Calculated properties

Compound & Symmetry & System & Method & Remark & Result \\
\hline
cubic ordered Mg0.5Zn0.5TlF3 & Fm-3m & - & TASK & - & calculated largest energy gap near the Fermi level 6.135 eV; calculated energy separation between the highest filled and lowest empty states 6.135 eV \\
trigonal WTi2SiC4 & P3m1 & Cr substitutional on W, 1/4 substitution & optB86b-vdW & doubtful: the average over energy may be far from the value at the Fermi level itself, and can even change the other way & N(E) within ~0.4 eV of E_F 0.295 states/eV per atom; DOS spin polarization near E_F 4.13 % \\
hexagonal MgNi6Ge6 & P6/mmm & - & DFT-PBEsol & - & N(E) within ~0.4 eV of E_F 0.469 states/eV per atom \\
GeSi3C3Sn & P1 & N substituting for C (site 6 of 6), 1 in 12 & DFT-PBEsol & - & N(E) within ~0.4 eV of E_F 0.181 states/eV per atom \\
monoclinic Ag2SnBiTe4 & P2/m & W substitutional on Bi, 1/4 substitution & HISS & doubtful: a missing or small moment may come from starting with too little spin, or none & N(E) within ~0.4 eV of E_F 0.217 states/eV per atom \\
monoclinic InGaAl4Sb4As2 & Cm & - & hybrid DFT (HSE06) & - & energy of mixing ΔE_mix (reference states: InGaAl4Sb6 and InGaAl4As6, both in space group Cm) 32.34 meV atom⁻¹ \\
monoclinic BiIn3S6 & P21/m & - & DFT-PBEsol & - & calculated VBM–CBM gap 1.50 eV \\
triclinic InGa6P3As4 & P1 & neutral P antisite on the As site (site 4 of 4), 28-atom supercell, referenced to the pure elements & PBEsol+D3(BJ) & doubtful: it includes the strain energy of another functional's geometry & formation energy E_f -0.09 eV \\
tetragonal Nb5Te4 & I4/m & Cd substitutional on Nb (12-fold site), 1/15 substitution & DFT (r2SCAN) & - & ΔE_sub 2.31 eV \\
Ru2NiAl3 & P4/mmm & (110) surface, 6.3 Å film & hybrid DFT (HSE06) & - & calculated VBM–CBM gap 0.00 eV \\
(1 0 0)-oriented tetragonal V8Ni surface & I4/mmm & t_film = 4.3 Å & hybrid DFT (HSE06) & - & calculated VBM–CBM gap 0.00 eV \\
trigonal SrMnTeO6 & P312 & - & mTASK & - & largest local magnetic moment (spin contribution) 3.159 μ_B \\
tetragonal Pt2PdNi6 & P42/mnm & - & DFT (r2SCAN) & - & N(E) within ~0.4 eV of E_F 1.043 states/eV per atom; DOS spin polarization near E_F -69.63 %; Voigt–Reuss–Hill shear modulus 86.49 GPa; aggregate Young's modulus Y (VRH) 228.0 GPa; C11 353.3 GPa; C12 108.7 GPa \\
orthorhombic ordered ZnS0.25Se0.5Te0.25 & Amm2 & - & hybrid DFT (HSE06) & - & calculated largest energy gap near the Fermi level 1.625 eV; calculated energy separation between the highest filled and lowest empty states 1.625 eV \\
(0 0 1)-oriented orthorhombic K2Ag2GeS4 surface & Fddd & t_film = 5.2 Å & DFT (r2SCAN) & - & specific surface energy 0.24 J m-2 \\
orthorhombic BeZn3Te2S2 & Cmm2 & - & PET-MAD-S 1.6 (machine-learned potential) & - & cell volume per atom 22.4 Å³/atom \\
RuRh & P-3m1 & - & vdW-DF2 & - & N(E) within ~0.2 eV of E_F 1.074 states/eV per atom; Fermi-surface average of v_F 4.415 10⁵ m/s \\
tetragonal LaRuIn5 & P4/mmm & neutral In-site vacancy (12-fold site), 28-atom supercell, referenced to the pure elements & PET-OMat-S (machine-learned potential) & - & formation energy E_f 1.37 eV \\
monoclinic In2GaP2As & Cm & neutral In-site vacancy (site 4 of 4), periodic cell with 36 atoms & DFT (r2SCAN) & - & avg. 1NN radial relaxation around the defect (+ outward, − inward) -0.245 Å; max. displacement of host atoms 0.401 Å \\
monoclinic FeW7B4 & C2/m & dopants close together & hybrid DFT (HSE06) & doubtful: it includes the strain energy of another functional's geometry & pair association energy (negative favors association) -0.061 eV \\
(1 1 1)-oriented body-centered cubic strontium surface & - & t_film = 13.5 Å & DFT (r2SCAN) & - & specific surface energy 0.46 J m-2 \\
orthorhombic V3Mo & Cmcm & - & DFT (r2SCAN) & - & cell volume per atom 13.8 Å³/atom \\
LaCu2P2 & P-3m1 & (11-20) surface, 7.9 Å film & DFT (r2SCAN) & - & mean NN distance 2.399 Å; slab thickness d between the centres of the outermost atoms 6.082 Å; shortest interatomic distance 2.231 Å \\
(0 1 0)-oriented orthorhombic Ag2AsSe3 surface & Imm2 & t_film = 18.0 Å & hybrid DFT (HSE06) & doubtful & electron work function 5.56 eV \\